Simulation summary

PtPd$_2$Ti$_3$ (#123) by DFT (r2SCAN) -> nearest-neighbour bond length d(Ti–Pd) 2.77 angstrom, nearest-neighbour bond length d(Ti–Pt) 2.77 angstrom
Sn$_2$InLa$_5$ (#140) by DFT (r2SCAN) -> nearest-neighbour In–In distance 3.21 angstrom, nearest-neighbour La–La distance 3.21 angstrom, nearest-neighbour bond length d(La–Sn) 3.32 angstrom
Y$_2$SrTe$_4$ (#10) by r2SCAN+rVV10 -> nearest-neighbour bond length d(Y–Te) 3.03 angstrom, nearest-neighbour bond length d(Sr–Te) 3.25 angstrom
AlRuCoHf (#216) by DFT (r2SCAN) -> nearest-neighbour bond length d(Co–Al) 2.65 angstrom, nearest-neighbour bond length d(Hf–Co) 2.65 angstrom, nearest-neighbour bond length d(Hf–Ru) 2.65 angstrom